gaseous Mn(EtCp)2, name: bis(ethylcyclopentadienyl)manganese
functional: ωB97M-V//ωB97X-D3(BJ)
remark: a ground state's spin is unsure
Mn 3d share of the orbital emptied by vertical ionization: 91 %
Mn 4s share of the orbital emptied by vertical ionization: 4 %
root-mean-square radius of the orbital emptied by vertical ionization: 1.1 Å

gaseous MnCl(CO), name: carbonylchloromanganese
functional: ωB97M-V//ωB97X-D3(BJ)
Mn 3d share of the orbital emptied by vertical ionization: 43 %
C 2p share of the orbital emptied by vertical ionization: 31 %
O 2p share of the orbital emptied by vertical ionization: 17 %
share of the orbital emptied by vertical ionization that lies outside the free atoms' occupied shells: 5 %
root-mean-square radius of the orbital emptied by vertical ionization: 1.6 Å

gaseous Mn(allyl)2, name: bis(allyl)manganese
functional: ωB97M-V//ωB97X-D3(BJ)
remark: a ground state's spin is unsure
Mn 3d share of the orbital emptied by vertical ionization: 70 %
C 2p share of the orbital emptied by vertical ionization: 22 %
Mn 4s share of the orbital emptied by vertical ionization: 4 %
root-mean-square radius of the orbital emptied by vertical ionization: 1.4 Å

gaseous MnMe(CO), name: carbonyl(methyl)manganese
functional: ωB97M-V//ωB97X-D3(BJ)
remark: a structure keeps a stray imaginary mode
Mn 3d share of the orbital emptied by vertical ionization: 40 %
C 2p share of the orbital emptied by vertical ionization: 36 %
O 2p share of the orbital emptied by vertical ionization: 19 %
share of the orbital emptied by vertical ionization that lies outside the free atoms' occupied shells: 5 %
root-mean-square radius of the orbital emptied by vertical ionization: 1.6 Å

gaseous MnCl(CO)2, name: dicarbonylchloromanganese
functional: ωB97M-V//ωB97X-D3(BJ)
Mn 3d share of the orbital emptied by vertical ionization: 46 %
C 2p share of the orbital emptied by vertical ionization: 29 %
O 2p share of the orbital emptied by vertical ionization: 17 %
root-mean-square radius of the orbital emptied by vertical ionization: 1.8 Å

gaseous Mn(OH)(CO)3, name: tricarbonyl(hydroxo)manganese
functional: ωB97M-V//ωB97X-D3(BJ)
Mn 3d share of the orbital emptied by vertical ionization: 74 %
O 2p share of the orbital emptied by vertical ionization: 16 %
C 2p share of the orbital emptied by vertical ionization: 8 %
root-mean-square radius of the orbital emptied by vertical ionization: 1.4 Å